First-principles data

According to rigid-ion Morse (force field), GeSi3O8 (Pmmm) (+2.25% shear strain between [001] and [100]) has an energy relative to the unstrained structure of 1.469 meV per atom and a shearing stress (τ) of 2.440 GPa.
According to HSEsol, cassiterite (tin dioxide) (+2.4% biaxial strain in the (110) plane, other dimensions held) (remark: doubtful: it includes the strain energy of another functional's geometry) has an energy relative to the unstrained structure of 46.69 meV per atom.
According to GGA-PBE, Fe₃RuC₄ (R3) (-2.25% biaxial strain in the (11-20) plane) (remark: doubtful: it includes the strain energy of another functional's geometry) has an energy relative to the unstrained structure of 42.72 meV per atom.
At the GGA-PBE level, ordered Y₅Ge₁.₅Si₁.₅ (P-62m) (-2.25% uniaxial strain along [0001], other dimensions held) shows an energy relative to the unstrained structure of 5.057 meV per atom and a σ (uniaxial, tension positive) of -2.860 GPa.
At the GGA-PBEsol level, In₆As₅N (P31m) (-2.4% biaxial strain in the (0001) plane) shows an energy relative to the unstrained structure of 12.69 meV per atom and an avg. in-plane stress (+ = tension) of -3.343 GPa.
According to PET-OMat-S (machine-learned potential), orthorhombic platinum silicide (-3.6% biaxial strain in the (001) plane) has an energy relative to the unstrained structure of 36.35 meV per atom and an avg. in-plane stress (+ = tension) of -10.38 GPa.
According to GGA-PBEsol, ordered LiCl₀.₇₅Br₀.₂₅ (C2/m) (+3% biaxial strain in the (001) plane) has an energy relative to the unstrained structure of 5.653 meV per atom and an avg. in-plane stress (+ = tension) of 1.746 GPa.
At the EAM (force field) level, Cu₅Mg₃ (C222) (+2% uniaxial strain along [001], other dimensions held) shows an energy relative to the unstrained structure of 2.436 meV per atom and a σ (uniaxial, tension positive) of 2.339 GPa.
According to GGA-PBEsol, ordered In₀.₂₅Al₀.₇₅As (Cm) (-1% uniaxial strain along [001]) has an energy relative to the unstrained structure of 0.745 meV per atom and a σ (uniaxial, tension positive) of -0.945 GPa.
At the PET-MAD-S 1.6+D3(BJ) (machine-learned potential) level, PtZrSi (F-43m) (-0.5% biaxial strain in the (001) plane) shows an energy relative to the unstrained structure of 0.631 meV per atom and an avg. in-plane stress (+ = tension) of -1.143 GPa.
According to PET-OMat-S (machine-learned potential), CoFeVGe (F-43m) (-1.5% uniaxial strain along [111]) has an energy relative to the unstrained structure of 2.286 meV per atom and a σ (uniaxial, tension positive) of -4.102 GPa.
According to PET-OMat-S (machine-learned potential), AlPt₃ (Pm-3m) (-1.6% biaxial strain in the (001) plane) has an energy relative to the unstrained structure of 6.625 meV per atom and an avg. in-plane stress (+ = tension) of -4.594 GPa.
At the PET-OMat-S (machine-learned potential) level, Au₂Cs₂Br₅Cl (Fmm2) (+3% biaxial strain in the (001) plane, other dimensions held) shows an energy relative to the unstrained structure of 4.355 meV per atom and an avg. in-plane stress (+ = tension) of 0.556 GPa.
At the PBE+D3(BJ) level, Sn₅MgO₆ (P4mm) (-1.2% biaxial strain in the (001) plane) shows an energy relative to the unstrained structure of 2.895 meV per atom and an avg. in-plane stress (+ = tension) of -2.115 GPa.
According to PET-OMAD-S (machine-learned potential), ZnCdSSe (P3m1) (+3.6% uniaxial strain along [0001]) has an energy relative to the unstrained structure of 8.607 meV per atom and a σ (uniaxial, tension positive) of 3.383 GPa.
According to EAM (force field), PdAu3 (I4/mmm) (+1.5% uniaxial strain along [001]) has an energy relative to the unstrained structure of 0.585 meV per atom and a σ (uniaxial, tension positive) of 0.775 GPa.